We ran r2SCAN+rVV10 on the reaction [C5H7O2]* + MoO2Cl2 → Cl* + [C5H7O2]MoO2Cl* at a full inhibitor layer of acetylacetone (enol) (bound by Hacac → C5H7O2* + ½ H2; 2.7 per nm²) on bare W(110) (1.48 nm² cell) (remark: an unconfirmed saddle) and found that its QTAIM charge of the reacting W atom at the transition state is 0.25 e, its QTAIM charge of the reacting O atom at the transition state is -1.14 e, its QTAIM charge of the reacting Mo atom at the transition state is 2.40 e and its QTAIM charge of the reacting Cl atom at the transition state is -0.63 e.